Calculated properties

orthorhombic FeNiB₂ (Amm2), neutral B-site vacancy (site 1 of 2), 24-atom host supercell by r2SCAN => density of states within about 0.4 eV of the Fermi level 0.405 states/eV per atom, spin polarisation near the Fermi level -7.68 %, net spin moment of the cell 6.575 μB, largest spin moment on one atom 1.282 μB
cubic Hf₄C₃N (Pm3̄m), Y incorporated on the Hf sublattice (next to 4 C and 2 N), 25% Y substitution by PBEsol => density of states within about 0.4 eV of the Fermi level 0.146 states/eV per atom
rhombohedral TiTa₃C₃ (R3m), Sc incorporated on the Ta sublattice (site 1 of 3), 1/12 substitution by LDA => density of states within about 0.4 eV of the Fermi level 0.368 states/eV per atom
monoclinic Ni₃IrSi₄ (Pm), neutral Ir antisite on the Ni site (site 2 of 3), 32-atom host supercell by PBEsol => density of states within about 0.4 eV of the Fermi level 0.277 states/eV per atom
cubic molybdenum ditelluride (Pa3̄) by r2SCAN => density of states within about 0.4 eV of the Fermi level 0.273 states/eV per atom, spin polarisation near the Fermi level -84.59 %, largest spin moment on one atom 1.915 μB
tetragonal Ti₄AlSi₃ (I4/mmm), As incorporated on the Si sublattice (next to 2 Al, 2 Si and 8 Ti), 1/12 substitution by rev-vdW-DF2 => density of states within about 0.4 eV of the Fermi level 0.619 states/eV per atom
trigonal Al₂Cu (P3̄m1), Ga incorporated on the Al sublattice, +2% biaxial strain in the (0001) plane (cubic {111}), 1 in 18 substituted by PBEsol (remark: doubtful) => density of states within about 0.4 eV of the Fermi level 0.299 states/eV per atom
tetragonal Ti₃W₂Al₁₁ (P4mm), Sn incorporated on the Al sublattice (site 1 of 7), 9.09% Sn substitution by WC => density of states within about 0.4 eV of the Fermi level 0.471 states/eV per atom
hexagonal tantalum diselenide (P6₃/mmc), P incorporated on the Se sublattice, 1/16 substitution by optB88-vdW => density of states within about 0.4 eV of the Fermi level 0.655 states/eV per atom
tetragonal In₂BP₂As (I4̄m2), neutral As antisite on the B site, 30-atom host supercell by PBEsol (remark: doubtful) => density of states within about 0.4 eV of the Fermi level 0.254 states/eV per atom
rhombohedral HfZr₃N₄ (R3̄m), Sn incorporated on the Zr sublattice (site 2 of 2), 1/12 substitution by PBEsol => density of states within about 0.4 eV of the Fermi level 0.343 states/eV per atom
monoclinic Pt₂SSe₃ (Pm), In incorporated on the Pt sublattice (next to 2 S and 4 Se), 25% In substitution by LDA (VWN) => density of states within about 0.4 eV of the Fermi level 0.274 states/eV per atom
Ti2HfCN2 (P3m1) by PBEsol => density of states within about 0.4 eV of the Fermi level 0.339 states/eV per atom
η2-AlCu (C2/m), neutral Cu-site vacancy (site 2 of 3), 30-atom host supercell by PBE (remark: doubtful) => density of states within about 0.4 eV of the Fermi level 0.211 states/eV per atom
Chevrel-phase BaMo₆S₈, neutral S-site vacancy (4-fold site), 30-atom host supercell by BLYP (remark: doubtful: the cells may differ in a second way, such as a distortion that only some of them made, so their differences needn't come from the stated change) => density of states within about 0.4 eV of the Fermi level 0.429 states/eV per atom
orthorhombic ZrTi₃Si₈ (Amm2), neutral Si-site vacancy (next to 2 Si, 4 Ti and 2 Zr), 36-atom host supercell by r2SCAN => density of states within about 0.4 eV of the Fermi level 0.285 states/eV per atom